We ran HSE06 on amorphous Si29.6Sc4.4O65.9 (remark: a learned potential made the glass) and found that its calculated E_g (with band tails) is 5.948 eV.